DFT (PBE) gives La4LiGaO8 (C2/m, No. 12) (remark: doubtful: it includes the strain energy of another functional's geometry) a formation energy of -3.0 eV per atom.

PBE+U predicts that NaTlNi2O3 (P2_12_12_1, No. 19) has a formation energy of -1.1 eV per atom.

DFT (PBE) gives In5AlN6 (Cm, No. 8) a formation energy of -0.1 eV per atom.

MACE-MPA-0 (machine-learned potential) predicts that MgAg2SiSe4 (I-4, No. 82) has a formation energy of -0.5 eV per atom.

AM05 predicts that TiMoCN (R3m) has a formation energy of -0.8 eV per atom.

DFT-LDA predicts that CaCu5-type LaCu5 (remark: doubtful: it includes the strain energy of another functional's geometry) has a formation energy of -0.1 eV per atom. When it is measured, the formation enthalpy is -75.7 kJ/mol (298 K).

DFT (PBEsol) predicts that MgCd3Se2Te2 (P3m1, No. 156) has a formation energy of -0.6 eV per atom.

DFT-LDA predicts that Ta4SSe7 (P3m1) (remark: doubtful: it includes the strain energy of another functional's geometry) has a formation energy of -0.9 eV per atom.

DFT (PBEsol) gives CaHgAsI (Pmm2, No. 25) a formation energy of -0.7 eV per atom.

AM05 gives ZrSiO4 (F-43m, No. 216) a formation energy of -2.9 eV per atom. Experiment gives ZrSiO4 (zircon, I41/amd) a formation enthalpy of -2034.2 kJ/mol (298.15 K).

r2SCAN meta-GGA predicts that Hf3TiO8 (Cmmm, No. 65) has a formation energy of -3.6 eV per atom.

PBE+D3(BJ) gives rock-salt GeC (Fm-3m, No. 225) a formation energy of 1.1 eV per atom.

PBE+D3(BJ) predicts that InGa2PBi2 (P3m1, No. 156) (remark: doubtful: it includes the strain energy of another functional's geometry) has a formation energy of 0.1 eV per atom.

RPBE predicts that Mg2SnO4 (Pbam, No. 55) has a formation energy of -2.1 eV per atom.

DFT (PBEsol) gives InGaBi2 (P3m1, No. 156) a formation energy of 0.1 eV per atom.

DFT (PBE) predicts that SrAuBi (P63/mmc) has a formation energy of -0.7 eV per atom.

DFT-LDA gives Ge2NCl (Pmn2_1, No. 31) a formation energy of -0.4 eV per atom.

DFT (PBEsol) predicts that NaPt3C (P6/mmm, No. 191) (remark: doubtful: it includes the strain energy of another functional's geometry) has a formation energy of 0.1 eV per atom.

DFT-LDA predicts that Al2B4N3As3 (P3m1, No. 156) (remark: doubtful: it includes the strain energy of another functional's geometry) has a formation energy of -0.1 eV per atom.

PBE+D3 gives In3Ga2As2Sb3 (R3m, No. 160) a formation energy of -0.1 eV per atom.

DFT-LDA gives GeSe (P6_3mc, No. 186) (remark: doubtful: it includes the strain energy of another functional's geometry) a formation energy of 0.0 eV per atom. Measurements on GeSe (Pnma) find a formation enthalpy of -0.261 eV/atom (298.15 K, fluorine combustion calorimetry).

DFT (PBEsol) gives ZrTi3V2N6 (Pmm2, No. 25) a formation energy of -1.7 eV per atom.

revPBE gives Ca2CoAg (P4/mmm, No. 123) a formation energy of 0.1 eV per atom.

DFT (PBE) gives KBiSn2O6 (Fm-3m, No. 225) a formation energy of -1.3 eV per atom.

PET-MAD-S 1.6 (machine-learned potential) predicts that Na2PtSi2 (P-3m1, No. 164) has a formation energy of 0.0 eV per atom.

SevenNet-0 (machine-learned potential) gives W2Ta2Ge3Si5 (Pm) a formation energy of -0.3 eV per atom.

DFT (PBE) predicts that Pt2GeSi (P4/mmm, No. 123) has a formation energy of -0.2 eV per atom.

PW91 predicts that LiBiTe2 (R-3m, No. 166) has a formation energy of -0.6 eV per atom.

revPBE predicts that GeSiO4 (P2_1, No. 4) (remark: doubtful: it includes the strain energy of another functional's geometry) has a formation energy of -2.1 eV per atom.

vdW-DF-cx gives CoCu2Al (Cmmm, No. 65) (remark: doubtful: it includes the strain energy of another functional's geometry) a formation energy of 0.0 eV per atom.

DFT (PBE) gives GaAl4As5 (R3m, No. 160) a formation energy of -0.5 eV per atom.

DFT (PBE) gives CaCoCO2 (P4/mmm, No. 123) a formation energy of -0.6 eV per atom.